Computed values

We ran DFT-r2SCAN on tetragonal MgIr₂Be₂ in P4/mbm and found that its bulk modulus is 193 GPa.

We ran DFT-r2SCAN on orthorhombic ZnAlON in Pmn2₁ and found that its bulk modulus is 166 GPa.